Computed values

Calculations on the (001) face of MgZrSb in I4/mmm, No. 139 (t_film = 7.4 Å) with HSE yield a workfunction of 3.42 eV.

Calculations on the (110) face of Zr5C2N3 in I4/mmm, No. 139 (t_film = 4.6 Å) with HSE yield a workfunction of 2.27 eV.

With r²SCAN, we obtain for the (001) face of Ni4Au3 in I4/mmm, No. 139 (t_film = 12.1 Å) a workfunction of 4.96 eV.

With GGA-PBEsol, we obtain for the (100) face of Ti6RuFe in I4/mmm, No. 139 (t_film = 8.5 Å) a workfunction of 4.18 eV.

Calculations on the (110) face of Mo4Rh5Zn in P4/mmm, No. 123 (t_film = 5.8 Å) with GGA-PBEsol yield a workfunction of 4.68 eV.

Calculations on the (110) face of V2Ru2Ga in Cmcm, No. 63 (t_film = 5.9 Å) with HSE yield a workfunction of 3.72 eV.

Calculations on the (110) surface of Nb8In in I4/mmm (6.9 Å film) with r²SCAN yield a workfunction of 4.53 eV.

Calculations on the (110) surface of BaYPt2 in P4/mmm (7.5 Å film) with HSE12 yield a workfunction of 2.53 eV.

With DFT-LDA, we obtain for the (10-10) surface of Mg3Y3AgZn2 in P-62m (12.9 Å film) a workfunction of 2.63 eV.

Calculations on a (110)-oriented slab of MgSc2Ir (ca. 9 Å thick, in the ordered crystal's own setting, outermost Ir sites occupied by Co) with mBEEF yield a workfunction of 3.59 eV.

With GGA-PBEsol, we obtain for the (110) face of WMo2Co2 in I4mm, No. 107 (t_film = 4.4 Å) a workfunction of 4.91 eV.

With r2SCAN+rVV10, we obtain for the (110) face of RhPdZnGa in P4mm, No. 99 (t_film = 12.9 Å) a workfunction of 4.92 eV.